Computed values

Formula & Symmetry & Case & Functional & Remark & Electron effective mass [m₀] \\
\hline
H4SnN2F2 & C2/m, no. 12 & +2.25% [001]/[010] shear strain & GLLB-SC & - & 0.47 \\
cubic Li3Bi & Fm-3m & - & DFT-r2SCAN & - & 0.34 \\
SnHfO4 & P4/nbm, no. 125 & - & DFT-r2SCAN & - & 0.43 \\
Al3BP4 & Cm & - & DFT-PBE & - & 0.32 \\
tetragonal sodium niobate & P4/mbm, no. 127 & (100) in-plane biaxial strain of -1% & DFT-PBEsol & - & 0.40 \\
AlYO3 & P3m1 & - & MS2 & - & 0.38 \\
GaAlN2 & Cm & -1.2% biaxial strain in the (100) plane & DFT-PBE & - & 0.24 \\
GeBi2Te4 & - & sheet & DFT-r2SCAN & - & 0.11 \\
MoWSSe3 & P3m1 & +3% uniaxial strain along [0001] & rev-vdW-DF2 & doubtful & 0.61 \\
cesium tetrabromozincate & Pnma, no. 62 & uniaxial [010] strain of +1.5% & DFT-PBE & - & 0.39 \\
Al2LuLaO6 & R32, no. 155 & uniaxial [0001] strain of -1% & DFT-PBEsol & - & 1.60 \\
Al5PAs4 & R3m, no. 160 & - & DFT-PBEsol & - & 0.32 \\